DFT results

hydroxylated monoclinic HfO$_{2}$(001) surface (7.6 bridging OH/nm²), Cl atom (bonded to Cl, and to Hf of the surface; accepting an H bond from O) of intact adsorbed Cl2, coverage 0.95 per nm²
functional: r²SCAN+rVV10
bond distance R(Cl–Cl): 2.07 Å
adsorbate–surface Cl–Hf bond length: 2.80 Å
acceptor···H separation in the H bond accepted from O–H: 2.30 Å
height along the surface normal, measured from the adsorbate-free slab's topmost heavy atom: 1.4 Å